{"compound": "orthorhombic TiNb₂", "space_group": "#63", "system": "(001) face, 11.9 Å film", "method": "DFT-r2SCAN", "density of states within about 0.2 eV of the Fermi level [states/eV per atom]": 1.350}
{"compound": "rhombohedral Mo₂Ru₄CuAl", "space_group": "#166", "system": "(11-20) face, 10.6 Å film", "method": "DFT-PBEsol", "density of states within about 0.2 eV of the Fermi level [states/eV per atom]": 0.593}
{"compound": "tetragonal MoPd₃", "space_group": "#139", "system": "(100) face, 3.8 Å film", "method": "vdW-DF3-opt2", "density of states within about 0.2 eV of the Fermi level [states/eV per atom]": 1.259}
{"compound": "Mg3Sc4Al", "space_group": "P4/mmm", "method": "DFT-PBEsol", "density of states within about 0.2 eV of the Fermi level [states/eV per atom]": 0.985, "shear modulus (Hill average) [GPa]": 32.67, "Young's modulus (Hill average) [GPa]": 82.45, "elastic constant C11 [GPa]": 76.55, "elastic constant C12 [GPa]": 46.44, "elastic constant C13 [GPa]": 51.17}